Simulation summary

crystal & symmetry & system & theory & remark & result \\
\hline
TaZr$_{2}$HfSe$_{8}$ & #10 & Se-site Sb (SbSe) (site 3 of 4), 1/16 substitution & rev-vdW-DF2 & - & electronic DOS in a window of about ±0.4 eV centered on the Fermi energy 0.283 states/eV per atom \\
Sn$_{2}$AgAuCo & #156 & neutral Co vacancy (VCo), 30-atom supercell & PBEsol+DMFT & - & highest long-lived on-site d-electron moment in the paramagnetic (PM) phase 0.274 Bohr magnetons; largest instantaneous d-electron local moment 1.411 Bohr magnetons \\
Na2Li2CaBi2 & R-3m & - & TM & doubtful: it includes the strain energy of another functional's geometry & ΔE$_{f}$ -0.59 eV atom⁻¹ \\
Pt$_{8}$LaBaB$_{2}$ & #191 & neutral Pt vacancy (VPt) (6-fold site), 36-atom supercell & r²SCAN & - & electronic DOS in a window of about ±0.4 eV centered on the Fermi energy 0.351 states/eV per atom \\
PdPt$_{5}$Te$_{12}$ & #12 & - & rev-vdW-DF2 & - & volume per atom 26.0 Å³ per atom \\
Cs$_{2}$ZnS$_{2}$ & Ibam & neutral O interstitial defect, 30-atom cell, from the pure elements & r2SCAN+D3(BJ)-ATM & - & formation energy -0.95 eV \\
Zn$_{4}$NiSc & #51 & Sc-site Ta (TaSc), 1/4 substitution & GGA-PBEsol & - & energy of substitution 1.65 eV \\
(0 0 1) SrP$_{2}$ surface & #14 & 5.9 Å slab & HSE & - & valence band maximum below the vacuum level 3.91 eV \\
MgCa$_{3}$Sr & #221 & Mg-site Li (LiMg), 1/6 substitution & r2SCAN+rVV10 & - & electronic DOS in a window of about ±0.4 eV centered on the Fermi energy 0.998 states/eV per atom \\
(1 1 0) GaLiK$_{2}$As$_{2}$ surface & #64 & 9.6 Å slab & r²SCAN & - & valence band maximum below the vacuum level 3.36 eV \\
InGa2P2Sb & Cm & neutral P-on-In antisite, 36-atom cell & vdW-DF-cx & - & calculated energy separation between the highest filled and lowest empty states 0.149 eV \\
FeBa$_{3}$N$_{3}$ & #176 & N-site B (BN), 1/12 substitution & r²SCAN & doubtful: it includes the strain energy of another functional's geometry & energy of substitution 2.89 eV \\
Pb$_{6}$SSe$_{3}$Te$_{2}$ & #99 & neutral S-on-Se antisite (SSe) (site 3 of 3), 24-atom supercell & HSE & - & calculated maximum gap around the Fermi energy 0.904 eV; calculated energy separation between the highest filled and lowest empty states 0.904 eV \\
(1 1 0) In$_{3}$Te surface & #123 & 5.6 Å slab & HSE & - & electronic DOS in a window of about ±0.2 eV centered on the Fermi energy 0.450 states/eV per atom \\
In$_{9}$Rh$_{2}$Ba & #191 & In-site Cd (CdIn) (10-fold site), 1/18 substitution & HSE & - & electronic DOS in a window of about ±0.4 eV centered on the Fermi energy 0.204 states/eV per atom \\
(1 1 0) PdCoLaP$_{2}$ surface & #129 & 4.1 Å slab & HSE12 & doubtful: it includes the strain energy of another functional's geometry & surface formation energy 1.33 J m⁻² \\
Zr$_{3}$N$_{2}$ & #167 & - & SCAN & doubtful: it includes the strain energy of another functional's geometry & ΔE$_{f}$ -1.64 eV atom⁻¹ \\
Ta2Ni3 & P4/nmm & Hf substituting for Ta (10-fold site), 1 in 16 & BEEF-vdW & doubtful: it includes the strain energy of another functional's geometry & energy of substitution -0.53 eV \\
SrBaCs$_{2}$Te$_{2}$F$_{2}$ & #99 & - & HSE & - & ΔE$_{f}$ -2.19 eV atom⁻¹ \\
Al$_{7}$GaAs$_{4}$Sb$_{4}$ & #160 & - & r²SCAN & - & a-axis lattice constant 4.188 Å; unit-cell edge length c 82.25 Å \\
(10-11) Zn$_{6}$Mg$_{6}$Ca surface & #191 & 8.4 Å slab & GGA-PBEsol & - & surface formation energy 0.93 J m⁻² \\
In$_{3}$YMg$_{2}$ & #12 & In-site Sn (SnIn) (next to 4 In, 4 Mg and 4 Y), 1/18 substitution & mBEEF & doubtful: it includes the strain energy of another functional's geometry & energy of substitution -0.18 eV \\
InZnRhSr & #160 & - & PET-OMAD-S (machine-learned potential) & - & elastic stiffness coefficient c$_{44}$ 16.29 GPa; Poisson's ratio from the Hill-averaged bulk and shear moduli 0.339; polycrystalline longitudinal sound velocity 3.407 km s⁻¹; polycrystalline transverse sound velocity 1.683 km s⁻¹; Θ$_{D}$ (elastic) 195.9 K \\
Ru2CoNi2Al5 & P4/mmm & Ir substituting for Ru, 1 in 8 & GAM & - & electronic DOS in a window of about ±0.4 eV centered on the Fermi energy 0.484 states/eV per atom; degree of spin polarisation around E$_{F}$ 3.30 %; net magnetic moment of the simulation cell (spin only) 2.081 Bohr magnetons; maximum site-projected spin moment 0.638 Bohr magnetons \\
MgCo$_{2}$Si & #71 & - & MS0 & - & volume per atom 11.2 Å³ per atom \\
TiTa3NbC4 & Cm & - & PET-OMat-S (machine-learned potential) & - & ΔE$_{f}$ -0.71 eV atom⁻¹ \\
(11-20) Cd$_{2}$Ho surface & #191 & 9.8 Å slab & GGA-PBEsol & doubtful: the run may have ended in a false, metastable or unconverged electronic or spin state & electronic DOS in a window of about ±0.2 eV centered on the Fermi energy 2.222 states/eV per atom; degree of spin polarisation around E$_{F}$ -63.56 %; maximum site-projected spin moment 3.528 Bohr magnetons \\
Ni$_{3}$Rh$_{2}$ & #71 & - & PET-OMat-S (machine-learned potential) & - & modulus of rigidity (Hill average) 92.83 GPa; Young's modulus (Voigt–Reuss–Hill average) 240.6 GPa; Poisson's ratio from the Hill-averaged bulk and shear moduli 0.296; polycrystalline longitudinal sound velocity 5.555 km s⁻¹; polycrystalline transverse sound velocity 2.990 km s⁻¹; Θ$_{D}$ (elastic) 431.6 K \\
(0 1 0) NbScO$_{4}$ surface & #15 & 5.2 Å slab & r²SCAN & doubtful: the cells may differ in a second way, such as a distortion that only some of them made, so their differences needn't come from the stated change & valence band maximum below the vacuum level 6.91 eV \\
In$_{6}$NP$_{5}$ & #156 & N-site As (AsN), 1/4 substitution & MACE-MPA-0 (machine-learned potential) & - & energy of substitution -1.93 eV \\
SnNiRhHf & #216 & neutral Hf-on-Ni antisite (HfNi), 32-atom supercell, referenced to the pure elements & GGA-PBEsol & - & formation energy 1.05 eV \\
Al$_{5}$PdRh$_{4}$ & #123 & - & rev-vdW-DF2 & doubtful: it includes the strain energy of another functional's geometry & ΔE$_{f}$ -1.00 eV atom⁻¹ \\